Calculated properties

vdW-DF-cx run on Al2S3 in R-3m finished: interlayer sliding barrier = 1.75 meV/Å², barrier height for layer gliding (at the higher-barrier gap where there are two) = 1.75 meV/Å²